Calculated properties

| compound | system | functional | nearest-neighbor Ag-Ge distance (charge state +1) [Å] | off-centre displacement of the Ag atom at charge +1 [Å] | nearest-neighbor Ag-Ge distance (charge state 0) [Å] | off-centre displacement of the Ag atom at charge 0 [Å] | nearest-neighbor Ag-Ge distance (charge state -1) [Å] | off-centre displacement of the Ag atom at charge -1 [Å] |
|---|---|---|---|---|---|---|---|---|
| zincblende GeSi | substitutional Ag on the Si site | DD-RSH-CAM | 2.48 | 0.08 | 2.45 | 0.01 | 2.42 | 0.02 |